Computed values

| compound | space group | functional | remark | excess enthalpy over a mechanical mixture of Pmmm TiWRu6Al4 and Pmmm TiWCo6Al4 [meV per atom] |
|---|---|---|---|---|
| Al4Ru2Co4WTi | Pmm2 | BEEF-vdW | doubtful: it includes the strain energy of another functional's geometry | 2.264 |